{"compound": "InGaZnO4 in the amorphous phase", "system": "O atom (bonded to 1 In and 3 Zn; 3.93 Å from the defect) at interstitial H (charge +1; as a hydroxyl; nearest metals Ga at 2.5 Å, Zn at 2.5 Å, Zn at 2.7 Å, Ga at 2.8 Å and Ga at 3.0 Å)", "method": "r2SCAN meta-GGA", "remark": "such values missed their lab check; a learned potential made the glass; includes a lasting rearrangement of the glass", "C_Q(¹⁷O) [MHz]": 3.23, "electric field gradient asymmetry parameter": 0.34}